Simulation summary

YZr$_2$Ga (space group Cmcm, orthorhombic); r²SCAN; resistivity times mean free path along worst axis 25.4 ×10⁻¹⁶ Ω m²
Cr$_3$Ni$_2$N (space group P4$_1$32, cubic); r²SCAN; field gradient Vzz (Cr) -4.27 ×10²¹ V/m²; field gradient's asymmetry (Cr) 0.49; quadrupole coupling size (Cr) 15.5 MHz; highest NQR line (Cr) 8.05 MHz; field gradient Vzz (Ni) 1.85 ×10²¹ V/m²; field gradient's asymmetry (Ni) 0.30
K$_4$Fe$_2$O$_5$ (space group P2$_1$/c, monoclinic); r²SCAN+U shifted to the HSE06 gap; refractive index at long wavelengths 1.77; electronic permittivity 3.15; refractive index at 589 nm 1.82; birefringence at long wavelengths 0.041; birefringence at 589 nm 0.048; Abbe number 23
La$_2$Pt$_9$Al$_{16}$ (space group Immm, orthorhombic); r²SCAN; width of hyperbolic range 0.00 eV; mean interband ε2 from 800 to 2500 nm 33
GdOF (space group R-3m); r²SCAN; field gradient Vzz (Gd) 2.45 ×10²¹ V/m²; field gradient's asymmetry (Gd) 0.00; quadrupole coupling size (Gd) 75.3 MHz; highest NQR line (Gd) 37.7 MHz; field gradient Vzz (O) -0.50 ×10²¹ V/m²; field gradient's asymmetry (O) 0.00
PuBr$_4$ (space group C2/m, monoclinic); r²SCAN+rVV10; magnetic moment 0.80 μB/atom
NiPt$_3$Zn$_2$ (space group P4/mmm, tetragonal); r²SCAN; largest spin moment within a sphere 0.98 μB
Al5BaCuNi (space group Imm2); r²SCAN; mean interband ε2 from 800 to 2500 nm 26